First-principles data

With HSE06 on r2SCAN+rVV10 geometries, we obtain for Sc:HfO<sub>2</sub> in the antipolar Pbca phase, 6.25 cation% Sc, with compensating V_O on 1.56% of O sites (in-plane lattice fixed to the polar phase's (111) plane at +2% biaxial strain, most stable orientation of this phase, one Hf<sub>30</sub>Sc<sub>2</sub>O<sub>63</sub> special quasirandom structure) (remark: not checked against measurements) an energy relative to the polar Pca21 film of 3.5 meV per formula unit. Calculations on tetragonal (P42/nmc) ZrO2 with Ti on 12.5% of the cation sites (clamped to the polar phase's (111) plane at -2% biaxial strain, in its own lowest orientation, one quasi-random Zr28Ti4O64 cell) with DFT-PBEsol (remark: the same calculation in r2SCAN+rVV10 missed its lab check; the tetragonal cell is distorted, and is tetragonal only on average) yield an energy relative to the polar Pca21 film of -15.2 meV per formula unit. With DFT (LDA), we obtain for N-doped Pca2₁ HfO<sub>2</sub> with N substituting on 3.12% of the anion sublattice and compensating O vacancies on 1.56% of O sites (coherent with the polar phase's (001) plane at 0% biaxial strain, in its own energetically preferred orientation, Hf<sub>32</sub>O<sub>61</sub>N<sub>2</sub> simulation cell) (remark: not checked against measurements) an energy relative to the polar Pca21 film of 0.0 meV per formula unit. Calculations on monoclinic Hf<sub>0.5</sub>Zr<sub>0.5</sub>O<sub>2</sub>, space group P21/c, anion-doped with nitrogen (3.12% of anion sites) and containing 1.56% compensating oxygen vacancies (in-plane lattice fixed to the polar phase's (111) plane at +2% biaxial strain, most stable orientation of this phase, one Hf<sub>16</sub>Zr<sub>16</sub>O<sub>61</sub>N<sub>2</sub> special quasirandom structure) with HSE06 on r2SCAN+rVV10 geometries (remark: not checked against measurements) yield an energy relative to the polar Pca21 film of -15.0 meV per formula unit. With DFT-r2SCAN, we obtain for vacancy-compensated Gd-doped Pca2₁ HfO<sub>2</sub>, Gd on 12.5% of cation sites and vacancies on 3.12% of O sites (in-plane lattice fixed to the polar phase's (001) plane at 0% biaxial strain, most stable orientation of this phase, one Hf<sub>28</sub>Gd<sub>4</sub>O<sub>62</sub> special quasirandom structure) (remark: not checked against measurements) an energy relative to the polar Pca21 film of 0.0 meV per formula unit. Calculations on Hf<sub>0.5</sub>Zr<sub>0.5</sub>O<sub>2</sub> (monoclinic, P21/c) (in-plane lattice fixed to the polar phase's (011) plane at -1% biaxial strain, most stable orientation of this phase, one Hf<sub>16</sub>Zr<sub>16</sub>O<sub>64</sub> special quasirandom structure) with r2SCAN+rVV10 (remark: not checked against measurements) yield an energy relative to the polar Pca21 film of 16.7 meV per formula unit. With DFT-PBEsol, we obtain for Mg:Hf<sub>0.5</sub>Zr<sub>0.5</sub>O<sub>2</sub> in the antipolar Pbca phase, 3.12 cation% Mg, with compensating V_O on 1.56% of O sites (in-plane lattice fixed to the polar phase's (001) plane at +1% biaxial strain, most stable orientation of this phase, one Zr<sub>16</sub>Hf<sub>15</sub>MgO<sub>63</sub> special quasirandom structure) (remark: not checked against measurements) an energy relative to the polar Pca21 film of -14.9 meV per formula unit. With DFT-PBEsol, we obtain for Ba-substituted m-phase Hf<sub>0.5</sub>Zr<sub>0.5</sub>O<sub>2</sub> (P21/c) with a Ba cation fraction of 3.12% and a compensating O-vacancy fraction of 1.56% (in-plane lattice fixed to the polar phase's (001) plane at -1% biaxial strain, most stable orientation of this phase, one Zr<sub>16</sub>Hf<sub>15</sub>BaO<sub>63</sub> special quasirandom structure) (remark: not checked against measurements) an energy relative to the polar Pca21 film of -31.1 meV per formula unit. With DFT-r2SCAN, we obtain for In:ZrO<sub>2</sub> in the antipolar Pbca phase, 6.25 cation% In, with compensating V_O on 1.56% of O sites (in-plane lattice fixed to the polar phase's (001) plane at -2% biaxial strain, most stable orientation of this phase, one Zr<sub>30</sub>In<sub>2</sub>O<sub>63</sub> special quasirandom structure) (remark: not checked against measurements) an energy relative to the polar Pca21 film of -37.1 meV per formula unit. With DFT-PBEsol, we obtain for antipolar orthorhombic (Pbca) Hf0.5Zr0.5O2 with Sr on 3.12% of the cation sites and compensating vacancies on 1.56% of the O sites (clamped to the polar phase's (111) plane at +2% biaxial strain, in its own lowest orientation, one quasi-random Zr16Hf15SrO63 cell) (remark: not checked against measurements) an energy relative to the polar Pca21 film of -4.2 meV per formula unit.